Computed values

Within HSE06, a nearest-neighbor Be_Ga–Ca_Ga pair in beta-gallium(III) oxide (charge -1, spin 1/2, on the Ga site with 4 O at a mean 1.84 Å and the Ga site with 6 O at a mean 2.00 Å, about C1 symmetry, nucleus: Ga with 6 O at 1.92 to 2.06 Å, 2.06 Å from the atom with the most spin) is found to have an e²qQ/h for ⁶⁹Ga of 17.6 MHz, a ηQ of 0.79, a site spin magnetisation (Voronoi-cell integration) of -0.005 electrons, a s-orbital spin population in the atom's PAW sphere of -0.003 electrons, a local p-channel spin population (PAW-sphere projection) of -0.005 electrons and a Nd↑ − Nd↓ in the atom's PAW sphere of 0.001 electrons.

A nearest-neighbor Al_Ga–Mn_Ga pair in alpha-gallium nitride (charge -1, spin 5/2, about C1 symmetry, nucleus: Ga with 4 N at 1.90 to 1.96 Å, 3.18 Å from the atom with the most spin) was studied in DD-PBE0 on HSE06 geometries, where its e²qQ/h for ⁶⁹Ga equals -13.1 MHz and its site spin magnetisation (Voronoi-cell integration) equals 0.011 electrons.